{"compound": "tetragonal Ca2NiCuN", "space_group": "P4/mmm", "method": "r²SCAN", "quadrupole coupling size (Ni) [MHz]": 12.0, "highest NQR line (Ni) [MHz]": 6.00, "field gradient Vzz (Cu) [×10²¹ V/m²]": -1.87, "field gradient's asymmetry (Cu)": 0.00, "quadrupole coupling size (Cu) [MHz]": 9.94, "highest NQR line (Cu) [MHz]": 4.97}
{"compound": "CsLiAc2S4", "space_group": "Cmcm", "method": "r2SCAN+rVV10", "quadrupole coupling size (Li) [MHz]": 0.053, "highest NQR line (Li) [MHz]": 0.028, "field gradient Vzz (Ac) [×10²¹ V/m²]": 7.20, "field gradient's asymmetry (Ac)": 0.30}
{"compound": "monoclinic MnCuAu4", "space_group": "C2/m", "method": "r²SCAN", "quadrupole coupling size (Cu) [MHz]": 6.14, "highest NQR line (Cu) [MHz]": 3.16}
{"compound": "orthorhombic Ba2CaMnN4", "space_group": "Pbca", "method": "r²SCAN", "quadrupole coupling size (Mn) [MHz]": 33.0, "highest NQR line (Mn) [MHz]": 8.96}
{"compound": "LaCuMg2S4", "space_group": "Cmcm", "method": "r²SCAN", "quadrupole coupling size (Cu) [MHz]": 5.78, "highest NQR line (Cu) [MHz]": 3.07, "field gradient Vzz (Mg) [×10²¹ V/m²]": 0.32, "field gradient's asymmetry (Mg)": 0.43, "quadrupole coupling size (Mg) [MHz]": 1.53, "highest NQR line (Mg) [MHz]": 0.444}
{"compound": "monoclinic Cu2MnGeTe2S2", "space_group": "C2", "method": "r²SCAN", "quadrupole coupling size (Mn) [MHz]": 26.5, "highest NQR line (Mn) [MHz]": 7.42, "field gradient Vzz (Ge) [×10²¹ V/m²]": -2.44, "field gradient's asymmetry (Ge)": 0.65, "quadrupole coupling size (Ge) [MHz]": 11.6, "highest NQR line (Ge) [MHz]": 1.86}
{"compound": "CsCrTiF6", "space_group": "C2", "method": "r2SCAN+U", "quadrupole coupling size (Ti) [MHz]": 20.7, "highest NQR line (Ti) [MHz]": 4.41}
{"compound": "LaMoFe11", "space_group": "Imm2", "method": "r²SCAN", "quadrupole coupling size (Mo) [MHz]": 3.97, "highest NQR line (Mo) [MHz]": 1.10}
{"compound": "orthorhombic VNiGe", "space_group": "Pnma", "method": "r²SCAN", "quadrupole coupling size (Ni) [MHz]": 4.59, "highest NQR line (Ni) [MHz]": 2.48, "field gradient Vzz (Ge) [×10²¹ V/m²]": -2.87, "field gradient's asymmetry (Ge)": 0.66, "quadrupole coupling size (Ge) [MHz]": 13.6, "highest NQR line (Ge) [MHz]": 2.19}
{"compound": "C12H8Br2N2O2", "space_group": "P21/c", "method": "r2SCAN+rVV10", "quadrupole coupling size (N) [MHz]": 3.03, "highest NQR line (N) [MHz]": 2.81, "field gradient Vzz (Br) [×10²¹ V/m²]": 73.6, "field gradient's asymmetry (Br)": 0.06, "quadrupole coupling size (Br) [MHz]": 549, "highest NQR line (Br) [MHz]": 275}
{"compound": "tetragonal La4Ga2O", "space_group": "I4/mmm", "method": "r²SCAN", "quadrupole coupling size (O) [MHz]": 3.18, "highest NQR line (O) [MHz]": 0.953}
{"compound": "LaAgInGa2", "space_group": "I-4m2", "method": "r²SCAN", "quadrupole coupling size (Ga) [MHz]": 5.07, "highest NQR line (Ga) [MHz]": 2.54}
{"compound": "monoclinic Mg(BF4)2 (magnesium tetrafluoroborate)", "space_group": "C2/m", "method": "r2SCAN+rVV10", "quadrupole coupling size (B) [MHz]": 0.772, "highest NQR line (B) [MHz]": 0.386}
{"compound": "orthorhombic HfZr2PdCu2Al3", "space_group": "Amm2", "method": "r²SCAN", "quadrupole coupling size (Zr) [MHz]": 31.3, "highest NQR line (Zr) [MHz]": 9.06, "field gradient Vzz (Pd) [×10²¹ V/m²]": -5.27, "field gradient's asymmetry (Pd)": 0.20, "quadrupole coupling size (Pd) [MHz]": 84.1, "highest NQR line (Pd) [MHz]": 25.0}
{"compound": "monoclinic Mn2Ta2O7", "space_group": "C2/m", "method": "r2SCAN+U", "quadrupole coupling size (Ta) [MHz]": 460, "highest NQR line (Ta) [MHz]": 88.1}
{"compound": "Y4RuBi", "space_group": "C2/c", "method": "r²SCAN", "quadrupole coupling size (Bi) [MHz]": 297, "highest NQR line (Bi) [MHz]": 49.3}